Simulation summary

r²SCAN+D3(BJ) predicts that neutral Nb on the Te site in NbTeBr3 (P2/c) (40-atom simulation cell) has an average outward displacement of the defect's nearest neighbors of -0.075 Å and a largest atomic shift in the host crystal of 0.790 Å.
r²SCAN predicts that a neutral Ti vacancy in TiW2Mo4Al (R-3m) (32-atom cell) has an average outward displacement of the defect's nearest neighbors of -0.092 Å and a largest atomic shift in the host crystal of 0.102 Å.
r²SCAN predicts that a neutral Pt monovacancy in Ca3YPt4 (I4/mmm) (32-atom simulation cell) has an average outward displacement of the defect's nearest neighbors of 0.014 Å and a largest atomic shift in the host crystal of 0.077 Å.
r²SCAN predicts that neutral Hf on the Na site in NaAu3HfTe4 (P-43m) (36-atom simulation cell) has an average outward displacement of the defect's nearest neighbors of -0.231 Å and a largest atomic shift in the host crystal of 0.231 Å.
r²SCAN gives a neutral Ca monovacancy in CaPdO3 (Cmcm) (30-atom simulation cell) an average outward displacement of the defect's nearest neighbors of 0.066 Å and a largest atomic shift in the host crystal of 0.178 Å.
r²SCAN predicts that a neutral N vacancy (site 3 of 3) in Ta3W2N5 (P-6m2) (40-atom cell) has an average outward displacement of the defect's nearest neighbors of -0.003 Å and a largest atomic shift in the host crystal of 0.046 Å.
r²SCAN predicts that a neutral Si monovacancy (site 2 of 5) in Ge4Si7C (R3) (24-atom simulation cell) has an average outward displacement of the defect's nearest neighbors of -0.580 Å and a largest atomic shift in the host crystal of 2.147 Å.
r²SCAN gives a neutral Sc vacancy (site 1 of 2) in Sc4InBiN2 (P-6m2) (32-atom cell) an average outward displacement of the defect's nearest neighbors of 0.160 Å and a largest atomic shift in the host crystal of 0.160 Å.
r²SCAN gives a neutral Ta vacancy (next to 1 Al and 13 Ta) in Ta8Al (I4/mmm) (27-atom cell) an average outward displacement of the defect's nearest neighbors of -0.028 Å and a largest atomic shift in the host crystal of 0.205 Å.
r²SCAN predicts that a neutral Ni vacancy in MoPtNi4 (F-43m) (24-atom cell) has an average outward displacement of the defect's nearest neighbors of -0.131 Å and a largest atomic shift in the host crystal of 0.155 Å.
r²SCAN gives neutral Hf on the Nb site (site 2 of 2) in HfNb2V3N6 (P3m1) (48-atom simulation cell) an average outward displacement of the defect's nearest neighbors of 0.025 Å and a largest atomic shift in the host crystal of 0.029 Å.
r²SCAN predicts that neutral Cd on the Hg site (site 2 of 2) in Cd2HgSe3 (R3) (24-atom simulation cell) has an average outward displacement of the defect's nearest neighbors of -0.019 Å and a largest atomic shift in the host crystal of 0.022 Å.
r²SCAN predicts that neutral Cu on the Pd site (site 1 of 5) in MnPd14Cu (P4/mmm) (32-atom simulation cell) has an average outward displacement of the defect's nearest neighbors of -0.030 Å and a largest atomic shift in the host crystal of 0.033 Å.
r²SCAN gives a neutral Sr monovacancy in SrPb3Te4 (Cmmm) (32-atom simulation cell) an average outward displacement of the defect's nearest neighbors of 0.013 Å and a largest atomic shift in the host crystal of 0.161 Å.
r²SCAN gives neutral Sb on the Pd site in Pd3NiSb8 (R-3) (24-atom simulation cell) an average outward displacement of the defect's nearest neighbors of 0.207 Å and a largest atomic shift in the host crystal of 0.210 Å.
r²SCAN gives a neutral Ti monovacancy in CuTiZrS4 (Imma) (28-atom simulation cell) an average outward displacement of the defect's nearest neighbors of 0.091 Å and a largest atomic shift in the host crystal of 0.172 Å.